4H-SiC (space group P63mc), interstitial Ag, net spin 1 μB at charge 0 and 0 μB at charge -1, in a metastable form at charge -1 by HISS + one-dimensional multiphonon theory with HSE06 coupling (remark: one charge is never the lowest (negative U); such values missed their lab check badly, and real capture can be far faster) → direct multiphonon electron capture cross-section at 300 K, charge state 0 6.3e-15 cm²
monoclinic HfO2 (space group P21/c), Cr on Hf's site, net spin 3 μB at charge -1 and 4 μB at charge -2 by r2SCAN + one-dimensional multiphonon theory with HSE06 coupling (remark: one vibration describes it poorly; the host also self-traps holes; from an extrapolated curve; other routes probably dominate; such values missed their lab check badly, and real capture can be far faster) → direct multiphonon-emission cross section for valence-band hole capture at 300 K, q = -2 2.4e-23 cm²
β-Ga2O3 (space group No. 12), C dopant on an O site (CO), oxygen site having 4 gallium neighbours, mean distance 2.01 Å, excess of spin-up over spin-down worth 1 μB at charge -1 and 0 μB at charge -2, charge -1 relaxed to a metastable form by r2SCAN + one-dimensional multiphonon theory with HSE06 coupling (remark: the host also self-traps holes; from an extrapolated curve; other routes probably dominate; such values missed their lab check badly, and real capture can be far faster) → direct multiphonon-emission cross section for valence-band hole capture at 300 K, q = -2 1e-19 cm²
hexagonal GaN, H–vacancy complex (H_i–Va_N), overall spin moment 1 μB when the defect charge is +1, 0 μB when it is 0 by DD-r2SCAN + one-dimensional multiphonon theory with HSE06 coupling (remark: one charge is never the lowest (negative U); from an extrapolated curve; near or past the s-wave limit, so it only shows fast capture; such values missed their lab check badly, and real capture can be far faster) → direct multiphonon electron capture cross-section at 300 K, charge state +1 5.2e-13 cm²
diamond cubic Si, H–C complex (H_i–C_Si), overall spin moment 0 μB when the defect charge is +1, 1 μB when it is 0 by DD-r2SCAN + one-dimensional multiphonon theory with HSE06 coupling (remark: such values missed their lab check badly, and real capture can be far faster) → direct multiphonon-emission cross section for valence-band hole capture at 300 K, q = 0 1.3e-15 cm²
β-Si3N4 (space group No. 176), As dopant on a N site (AsN), N site with Si coordination number 3 and average bond distance 1.73 Å, supercell moment 0 μB for charge +2, 1 μB for charge +1 by HISS + one-dimensional multiphonon theory with HSE06 coupling (remark: one charge is never the lowest (negative U); from an extrapolated curve; other routes probably dominate; depends on where the coupling is taken; such values missed their lab check badly, and real capture can be far faster) → direct multiphonon electron capture cross-section at 300 K, charge state +2 5.4e-22 cm²
monoclinic InGaZnO4 (space group No. 10), Li dopant on a Zn site (LiZn), cation-ordered structure, total magnetic moment 1 μB for q = 0 and 0 μB for q = -1 by DD-r2SCAN + one-dimensional multiphonon theory with HSE06 coupling (remark: from an extrapolated curve; other routes probably dominate; near or past the s-wave limit, so it only shows fast capture; such values missed their lab check badly, and real capture can be far faster) → direct multiphonon-emission cross section for valence-band hole capture at 300 K, q = -1 2.8e-14 cm²
wurtzite ZnO (space group P63mc), Pd on Zn's site, net spin 2 μB at charge +2 and 3 μB at charge +1 by DD-r2SCAN + one-dimensional multiphonon theory with HSE06 coupling (remark: a lower electronic state was found; one vibration describes it poorly; other routes probably dominate; such values missed their lab check badly, and real capture can be far faster) → direct multiphonon electron capture cross-section at 300 K, charge state +2 9e-21 cm²